DFT-PBE run on Cu Σ5(310) with Ta finished: GB energy = -0.110 J/m², solute segregation energy = -1.28 eV per solute, embrittlement potency = -0.813 eV per solute, segregation energy of the most weakly bound solute = -1.28 eV